Task: estimate the rev-vdW-DF2 result for GaBNAs [#187] (under biaxial strain of -1% in the (0001) plane).
Answer: volume per atom 16 A^3/atom

Q: What does GGA-PBEsol give for YLuAl6 [P-6m2]?
A: The bulk modulus is 78 GPa.